{"compound": "AgHgSbSe2S", "space_group": "Cmc2_1, no. 36", "method": "r²SCAN+rVV10", "energy relative to the most stable decomposition products [meV per atom]": 68}
{"compound": "Mn2TiRuO6", "space_group": "R3, no. 146", "method": "r²SCAN+U", "energy relative to the most stable decomposition products [meV per atom]": 45}
{"compound": "Li2HgSc2Te5", "space_group": "R3m, no. 160", "method": "r²SCAN+rVV10", "energy relative to the most stable decomposition products [meV per atom]": 39}
{"compound": "Cs4Pb2Sn3", "space_group": "P2_1, no. 4", "method": "r²SCAN", "energy relative to the most stable decomposition products [meV per atom]": 51}
{"compound": "Si7B6O23", "space_group": "Ima2", "method": "r²SCAN", "energy relative to the most stable decomposition products [meV per atom]": 40}
{"compound": "NbMoBe4", "space_group": "F-43m", "method": "r²SCAN", "energy relative to the most stable decomposition products [meV per atom]": 0}
{"compound": "SrCaTi2N4", "space_group": "P4/nmm", "method": "r²SCAN", "energy relative to the most stable decomposition products [meV per atom]": 5}
{"compound": "Na5Tl2Cl7", "space_group": "Cmmm, no. 65", "method": "r²SCAN+rVV10", "energy relative to the most stable decomposition products [meV per atom]": 38}
{"compound": "YHfNbO6", "space_group": "Pc, no. 7", "method": "PBE", "energy relative to the most stable decomposition products [meV per atom]": 40}
{"compound": "BaCaN2H2", "space_group": "I4/mcm, no. 140", "method": "HSE06", "energy relative to the most stable decomposition products [meV per atom]": 92}
{"compound": "Bi2VO5", "space_group": "I4mm, no. 107", "method": "r²SCAN+rVV10", "energy relative to the most stable decomposition products [meV per atom]": 81}
{"compound": "Li2Mn3B2O7", "space_group": "Cc, no. 9", "method": "r²SCAN", "energy relative to the most stable decomposition products [meV per atom]": 48}
{"compound": "Mn2FeCl6", "space_group": "P42/mnm", "method": "r²SCAN+U+rVV10", "energy relative to the most stable decomposition products [meV per atom]": 14}
{"compound": "KLi6AsSe2", "space_group": "P4/nmm", "method": "r²SCAN", "energy relative to the most stable decomposition products [meV per atom]": 32, "atomization energy per atom [eV atom⁻¹]": 2.97}
{"compound": "beta-NaVO3", "space_group": "Pnma", "method": "r²SCAN", "energy relative to the most stable decomposition products [meV per atom]": 25}
{"compound": "Cr3Ir3SiP2", "space_group": "Amm2, no. 38", "method": "PBE", "energy relative to the most stable decomposition products [meV per atom]": 17}